a-In–Ga–Zn–O with cation ratio In:Ga:Zn = 1:2:1, O atom (bonded to 1 In, 2 Ga and 1 Zn; 3.22 Å from the defect) at an O vacancy holding one H (charge +1; as H on metal; the missing O was bonded to 1 In and 2 Ga; nearest metals Ga at 1.7 Å, In at 2.7 Å, Ga at 2.9 Å, Ga at 3.0 Å and Zn at 3.1 Å) by DFT (r2SCAN) (remark: such values missed their lab check; a learned potential made the glass) → oxygen-17 quadrupolar coupling C_Q 1.72 MHz, EFG asymmetry parameter η 0.87
Ru2Al3 in I4/mmm, Os2Al3-type structure, in shear on (010) along [100], other stresses relaxed by DFT-PBEsol (remark: past the first instability in r2SCAN) → τ_true at shear strain γ = 24.5% 24.6 GPa, τ_true at shear strain γ = 28% 26.3 GPa, τ_true at shear strain γ = 29.8% 26.8 GPa, τ_true at shear strain γ = 31.5% 26.6 GPa, τ_true at shear strain γ = 35% 19.0 GPa
CH3C(O)CHCCH2* dissociating to CH3CCHCCH2* + O* on Al/Cu-terminated η2-CuAl(001) (b < c < a) by rev-vdW-DF2 (remark: this method missed its lab check; the surface itself rearranges) → activation energy from the adsorbed reactant 0.88 eV, transition-state level on the energy profile, with the gas-phase reactant as zero -2.40 eV
individual sodium adatom on the surface of monolayer 1T-SnS2 by r2SCAN+rVV10 (remark: this method missed its lab check on metal adatoms; may depend on the cell and k-mesh) → adsorption energy relative to the free atom (negative = bound) -2.468 eV
α-cristobalite SiO2(101) with 4.9 OCH3 per nm², one impact of a neutral 25 eV Ar atom, incident along the normal, on a line that passes 2.00 Å from H 1.9 Å above the top and 1.51 Å from H 0.6 Å above the top, slab at 0 K by PBEsol on r2SCAN geometries (remark: not checked against measurements; one trajectory, not a mean) → net reaction energy of the Ar impact, relaxed slab with Ar and all ejecta at rest, against the untouched slab and free projectile 2.08 eV
polar orthorhombic (Pca21) ZrO2 with Ca on 3.12% of the cation sites and W on 3.12% of the cation sites, stress-free, one quasi-random Zr30CaWO64 cell, single domain, axis 1 the long one and 3 along the polarization as counted from fluorite by DFT (r2SCAN) (remark: not checked against measurements) → elastic tensor component C44 82 GPa, elastic tensor component C55 76 GPa, elastic tensor component C66 114 GPa
O interstitial (O_i) near the interface, o-HfO2(100) on a-SiO2, d = 0.5 Å from interface 1 (a-SiO2 side), Hf_1O_1 neighbour shell at q = +1, Hf_1Si_1 at q = -2 by DFT (r2SCAN) (remark: one site in one model; a metastable level in HSE06; the same calculation in HSE06 missed its lab check) → (+1/0) charge transition level above the VBM of orthorhombic HfO2 1.26 eV, (0/-1) charge transition level above the VBM of orthorhombic HfO2 1.46 eV, (-1/-2) charge transition level above the VBM of orthorhombic HfO2 0.81 eV
tetragonal tungsten silicide in I4/mmm, zirconium diffusion via vacancies, replacing tungsten, with a tungsten-site vacancy as its partner by DFT (r2SCAN) (remark: not checked against measurements; may not be converged with the cell's size) → solute–vacancy binding energy (positive = attractive) 0.10 eV